First-principles data

aqueous cleavage of the Si-N bond of Si(OPO(OH)2)(OH)2-NHSiH3 (a cluster model of nitride in phosphoric acid) by HF, 3 further explicit waters, etchant at 1 mol/L, associative path by ωB97M-V/SMD//B3LYP-D4 (remark: this method missed its lab check; ωB97M-V's Si-N barriers are far below those from measured etch rates) -> ΔG‡(25 °C, largest rise from reactants or any earlier minimum) 23.5 kJ/mol, per-bond log10 TST rate (rate in s⁻¹) for 1 M etchant at T = 25 °C 8.7
Mo (110), bare, MoO2Cl2 adsorbed on a full inhibitor layer of hexanethiol (bound by HexSH → C6H13* + S* + ½ H2; 2.6 per nm²), 1.54 nm² cell by r²SCAN+rVV10 (remark: the inhibitors move aside, over an unknown barrier) -> shortest O–Mo distance between the molecule and the surface (O in the molecule, Mo in the surface) 2.07 Å, closest Mo···S contact, Mo of the molecule to S of an inhibitor 2.48 Å, vertical position of the precursor's Mo atom relative to the topmost non-hydrogen atom of the unperturbed layer, positive above -3.5 Å, Q_Bader(adsorbate) -1.26 e
a-SiO2 with an OH site density of 4.1 sites/nm², bis(dimethylamino)dimethylsilane adsorbed, 1.45 nm² cell, gas at 10 Pa by transition-state theory on optB88-vdW//r²SCAN+rVV10 (remark: not checked against measurements; one patch of a glass that a learned potential made; the slab has a lower form) -> log10(θ) at adsorption-desorption equilibrium for the intact molecule, 250 °C, reactions ignored -2.8
amorphous-phase Ga2O3, O atom (bonded to 3 Ga; 2.66 Å from the defect) at an O vacancy (charge +2; the missing O was bonded to 3 Ga; nearest metals Ga at 1.8 Å, Ga at 2.2 Å, Ga at 2.4 Å, Ga at 2.4 Å and Ga at 3.2 Å) by DFT (r2SCAN) (remark: not checked against measurements; a learned potential made the glass; includes a lasting rearrangement of the glass; without the cell's charged background, about 0.2 eV higher per unit of positive charge; with the core hole its sign may differ) -> initial-state O 1s binding energy relative to the average for oxygen in the defect-free film 0.51 eV, initial-state contribution to the O 1s binding energy shift, referenced to the same atom with no defect present 0.58 eV
gaseous CoFCl2, name: dichlorofluorocobalt by r²SCAN-D4//ωB97X-D3(BJ) (remark: not checked against measurements) -> IP_vert 11.09 eV, adiabatic IE with rearrangement upon ionization 11.64 eV, electron affinity (vertical) 3.33 eV, adiabatic electron affinity (AEA) 3.59 eV
clean (0001) surface of ruthenium in comparison with amorphous SiO2 bearing 4.1 OH per square nanometer, initial uptake of MoCl5 after the inhibitor bis(dimethylamino)dimethylsilane (100 Pa; a layer with a one-molecule gap in each cell wherever it stays), precursor at 10 Pa by transition-state theory on r²SCAN+rVV10 (no better than guessing on published processes) (remark: this method missed its lab check on sticking probabilities; first steps on ideal surfaces, not a film's selectivity; one patch of a glass that a learned potential made; the slab has a lower form; this approach missed its lab check on selectivity; uptake on Ru(0001) is rough) -> lg of the substrate-to-substrate uptake rate ratio, Ru(0001) divided by SiO2, T = 250 °C 4.9
gas-phase ion-pair formation e⁻ + Ta(NtBu)(NEtMe)3 → Ta(NtBu)(NEtMe)2⁻ + NEtMe⁺ (rearranged) + e⁻ by PBE0-D3(BJ)//ωB97X-D3(BJ) (remark: not checked against measurements) -> reaction threshold energy from thermochemistry at 0 K 8.72 eV
the gas-phase reaction B(OtBu)3 + H2S → B(OtBu)2(SH) + tBuOH by ωB97M-V//PBE0-D3(BJ) (remark: not checked against measurements) -> ΔrH(298 K) 70.9 kJ/mol, reaction Gibbs energy, ΔrG, at T = 298 K and p = 1 bar 58 kJ/mol, reaction Gibbs energy, ΔrG, at T = 500 K and p = 1 bar 48 kJ/mol, reaction Gibbs energy, ΔrG, at T = 700 K and p = 1 bar 36 kJ/mol
clean RuAl(110) surface, surface Al atom (bonded to 6 Ru and 3 Al, and to 2 C and W of the adsorbate; 0.1 Å below the adsorbate-free surface's top heavy atom) beside intact adsorbed W(CO)6, coverage 1.00 per nm² by r²SCAN+rVV10 (remark: at best metastable, as a reacted form is lower) -> minimum Al–Ru bond length 2.47 Å, length of the longest aluminum–ruthenium bond 2.64 Å, length of the shortest aluminum–aluminum bond 2.89 Å, d_max(Al–Al) 2.92 Å, minimum Al–C bond distance to the adsorbed species 2.28 Å, length of the longest aluminum–carbon bond to the adsorbed species 2.35 Å
baddeleyite-type hafnia, C dopant on an O site (C_{O}), charge -1, spin 1/2, on the O site with 4 Hf at a mean 2.20 Å, about C1 symmetry by r²SCAN on HSE06 geometries (remark: this charge is never the stable one) -> total carbon spin population 0.68 electrons, total hafnium spin population 0.12 electrons, total oxygen spin population 0.20 electrons
aqueous conversion of [In(C2O4)3]³⁻ (distorted octahedral, singlet, ligand bound by 6 carboxyl O) to [In(C2O4)3(H2O)]³⁻ (capped trigonal prismatic, singlet, ligand bound by 6 carboxyl O), balanced by liquid water; ligand, in any protonation state: oxalate by ωB97M-V/SMD//B3LYP-D4 with no outer waters (remark: not checked against measurements) -> standard Gibbs energy change at 25 °C 20.3 kJ/mol
Ru(0001) fully covered with fcc-site H, surface Ru atom (bonded to 3 H and 9 Ru, and to Zr of the adsorbate; level with the adsorbate-free surface's top heavy atom) beside intact adsorbed Zr(NMe2)4, coverage 0.99 per nm² by r²SCAN+rVV10 (remark: partly dissociated, with a bond stretched by over 18%; a bond of the surface opens) -> minimum Ru–H bond length 1.87 Å, length of the longest ruthenium–hydrogen bond 1.97 Å, length of the shortest ruthenium–ruthenium bond 2.64 Å, d_max(Ru–Ru) 2.72 Å, interatomic distance of the Ru-Zr bond (substrate to adsorbate) 3.47 Å